First-principles data

formula & system & functional & remark & result \\
\hline
a-InGaO (In:Ga = 1:2) & O atom (bonded to 2 In and 1 Ga; to 3 In and 1 Ga without the defect; 2.07 Å from the defect) at an O vacancy (charge +2; the missing O was bonded to 2 In and 2 Ga; nearest metals Ga at 2.3 Å, In at 2.4 Å, Ga at 2.4 Å, In at 2.4 Å and Ga at 3.3 Å) & r2SCAN & not checked against measurements; a learned potential made the glass; without the cell's charged background, about 0.2 eV higher per unit of positive charge; with the core hole its sign may differ & initial-state O 1s binding energy relative to the average for oxygen in the defect-free film 0.09 eV; initial-state contribution to the O 1s binding energy shift, referenced to the same atom with no defect present 0.23 eV \\
amorphous SiO$_{2}$ bearing 1.4 free OH groups per nm² & reaction Si* + SnCl4(g) → [1 Sn in Si's place]* + SiCl4(g) at a top Si atom (originally bonded to 4 O), 1.45 nm² surface cell & r2SCAN+rVV10 & not checked against measurements; another Si also takes a fifth neighbour, which the equation doesn't show; one patch of a glass that a learned potential made; the site is in a strained three-membered ring; the surface is metastable, as it has a lower form & ΔE$_{rxn}$ of the conversion 2.32 eV \\